Within PBEsol, the band of the antisymmetric C-H stretch of CH3 bonded to N (2 modes per cell) at the reacting site before the step NMe2* + H* → HNMe2 (earlier: HNMe2 dissociates at a bond to H) on bare Mo(110) (1.1 nm² cell) (remark: such values missed their lab check in r2SCAN+rVV10) is found to have an intensity-weighted mean harmonic frequency of 2964 cm-1.

A Zn atom (bonded to 4 O; 3.38 Å from the defect) at an O vacancy (charge +2; the missing O was bonded to 2 Ga and 1 Zn; nearest metals Ga at 2.1 Å, Zn at 2.6 Å, Zn at 3.0 Å, Ga at 3.3 Å and Zn at 3.4 Å) in a-Ga-Zn-O (cation ratio Ga:Zn = 1:5) was studied in HSE06 on r2SCAN geometries (remark: such values missed their lab check; a learned potential made the glass), where its C_Q(⁶⁷Zn) equals 23.5 MHz.

Within HSE06, substitutional F on the O site paired with substitutional Si on the La site in hexagonal lanthanum(III) oxide [P3̄m1, trigonal] (+1 charge state, spin-1/2, at the O site with 6 La neighbors at an average distance of 2.73 Å, near-C1 symmetry) (remark: this charge is never the stable one; the cell is far too small for this state) is found to have a total spin population on the F atoms of 0.00 electrons, a total spin population on the La atoms of 0.55 electrons, a total spin population on the O atoms of 0.45 electrons and a total spin population on the Si atoms of 0.00 electrons.

Within HSE06, substitutional Pt on the Ga site in zincblende gallium monophosphide [F4̄3m, cubic] (net spin moment: 1 μB for charge 0, 0 μB for charge -1) (remark: the spin is unsure; a lower electronic state was found; such values missed their lab check) is found to have an energy released on relaxing charge state 0 from the equilibrium geometry of charge state -1 to its own of 0.22 eV, a SHR in charge state 0, from the geometry of charge state -1 of 16, an effective phonon frequency ħΩ for charge state 0 in the 0/-1 configuration coordinate diagram of 13 meV, an energy released on relaxing charge state -1 from the equilibrium geometry of charge state 0 to its own of 0.19 eV, a SHR in charge state -1, from the geometry of charge state 0 of 15 and an effective phonon frequency ħΩ for charge state -1 in the 0/-1 configuration coordinate diagram of 12 meV.

Within rev-vdW-DF2//r2SCAN+rVV10, the etch step (*Ge)GeF3 + HF(g) → *GeH + GeF4(g) (HF breaking the last Ge-Ge back bond; once the site has reacted with 2 F2) on F-terminated Ge(110) (one F per surface Ge atom) (A_cell = 1.36 nm²) (remark: r2SCAN+rVV10 missed its lab check on barriers; may include the relief of strain in an etched pit; other bonds change too) is found to have a backward activation energy Ea,b (adsorbed products as reference) of 2.36 eV.

Within PBEsol ΔSCF on r2SCAN geometries, a Hf atom (bonded to 5 O at 2.01 to 2.43 Å and 2 N at 2.12 to 2.50 Å; bonded to the added N; 2.6 Å into the amorphous HfO2 from the electrode's outer plane) at interstitial N (2.2 Å into the amorphous HfO2 from the electrode's outer plane) in a stack of TiN(001)/a-HfO₂/TiN(001) stack (remark: atoms' shifts narrowly missed their lab check; one small model of the interface; the stack has a lower, rebuilt form; includes a wider rearrangement of the stack; without the defect, a final state screened by an electron from the metal, up to 1 eV under the poorly screened one; the frozen core made Hf's shifts 21% too large in test molecules) is found to have a Hf 4f BE shift vs. the same atom without the defect of 0.00 eV, an initial-state contribution to the Hf 4f core-level shift relative to the same atom without the defect of -0.48 eV and a Hf 4f ΔBE, final-state part (with defect minus without, same atom) of 0.48 eV.

Within HSE06, substitutional Al on the Si site paired with substitutional B on the Si site in β-trisilicon tetranitride (charge -1, spin 1/2, about Cs symmetry, nucleus: N with 3 Si at 1.73 to 1.75 Å, 2.84 Å from the atom with the most spin, mean of 2 alike) is found to have an isotropic hyperfine parameter A_iso of ¹⁴N of 4.51 MHz, a dipolar hyperfine coupling T of ¹⁴N (A∥ = A_iso + 2T) of 3.70 MHz, an e²Qq/h (¹⁴N) of -1.72 MHz, a quadrupole asymmetry parameter of 0.06, a N↑ − N↓ in the atom's Voronoi cell of 0.062 electrons and a site-projected net spin of s character (PAW sphere) of 0.002 electrons.

initially clean Co(0001) after adsorption of 14.3 Cl atoms per nm² (0.63 nm² slab cell) was studied in r2SCAN+rVV10 (remark: a rebuilt layer, which a real surface needn't reach), where its total number of ruptured back bonds in the cell equals 9.

Within rev-vdW-DF2, the band of the Si-H stretch of SiH bonded to three Si (the lower in wavenumber of 2 such; one mode per cell) at the reacting site after the step H2O(g) → OH* + H* (at two bonded surface atoms (bare Si and bare Si)) on H/Si(110) (H-capped everywhere but the reacting site) (1.3 nm² per periodic cell) (remark: the product may have lower forms) is found to have a harmonic frequency of 2016 cm-1.

Within PBE0-D3(BJ)//ωB97X-D3(BJ), the product complex (PC) of the gas-phase ligand-exchange reaction Ti(CH₃)Cl₃ + Al(N(CH₃)₂)3 ⟶ Ti(N(CH₃)₂)(CH₃)Cl₂ + Al(N(CH₃)₂)2Cl (spin-zero state) (remark: not checked against measurements) is found to have an enthalpy change from the free reactants at 298 K of -175.3 kJ mol⁻¹.

RhH(PF₃)₃ + SiH₂Cl₂ → RhH₂(SiHCl₂)(PF₃)₃ (gas phase, oxidative addition) was studied in PW6B95-D3(BJ)//ωB97X-D3(BJ) (remark: the same calculation in ωB97M-V missed its lab check on transition metals' reaction enthalpies), where its enthalpy of reaction at 298 K equals -88.5 kJ mol⁻¹.

Within rev-vdW-DF2//r2SCAN+rVV10, the reaction Mg* + 2 Cl* + 2 H2O(g) → Mg vacancy + Mg(OH)2(g) + 2 HCl(g) at a top Mg atom (originally bonded to 5 Cl) on MgCl2(10-14) (1.56 nm² cell) (remark: r2SCAN+rVV10 missed its lab check on which materials etch) is found to have a ΔE_overall per atom removed of 4.70 eV.